compound  symmetry  system  theory  remark  result
C8H24AuIP2  Cmcm  gold-197 Mössbauer spectra  r²SCAN+rVV10  -  electric quadrupole splitting at the gold nucleus 7.76 mm/s; zz component of the Au electric-field-gradient tensor in its principal axis system 73.1 ×10²¹ V/m²; asymmetry parameter of the electric field gradient at Au 0.06
A15 V3Si  -  -  DFT (r2SCAN)  -  Curie temperature (Tc) 18 K; spin-wave stiffness constant D 662 meV Å²; exchange stiffness parameter 3.9 pJ/m
Cu(001)/α-cristobalite-type SiO2(111) interface  -  -  r²SCAN+rVV10  -  interfacial distance 2.36 Å
Sr2Pt4AuSi3  P-4m2  -  DFT (r2SCAN)  -  zz component of the Au electric-field-gradient tensor in its principal axis system 7.46 ×10²¹ V/m²; asymmetry parameter of the electric field gradient at Au 0.00
SrLiPO4  P61  -  DFT (r2SCAN)  -  rms vibrational amplitude of lithium along a single axis at T = 298 K 0.108 Å; rms vibrational amplitude of strontium along a single axis at T = 298 K 0.091 Å; rms vibrational amplitude of phosphorus along a single axis at T = 298 K 0.074 Å; rms vibrational amplitude of oxygen along a single axis at T = 298 K 0.103 Å
rhombohedral AlLaO3  -  defect pair of Sr on the La site and Ca on the La site  PBE0  -  metastable (-/2-) CTL above the VBM 0.83 eV
full-Heusler Fe2NbGa  Fm-3m  -  r²SCAN with spin–orbit coupling  -  Fe orbital magnetic moment (spin quantization axis along a) 0.047 μ_B
VSi2 on AlGaAs2(001)  -  -  r²SCAN with HSE06 band edges  this method failed a lab check: a barrier's change between two contacts on one III–V crystal; this method failed a lab check: a barrier's change between two nitrides or other such compounds on Si or Ge  Schottky barrier to the conduction band 0.89 eV; Schottky barrier to the valence band 0.85 eV